{"compound": "Ru2Ir3Co", "space_group": "Amm2", "system": "+2% uniaxial strain along [100]", "method": "DFT (PBEsol)", "distance from Ir to its farthest first-shell neighbor [Å]": 2.739, "average strain perpendicular to the loading direction [%]": -0.479}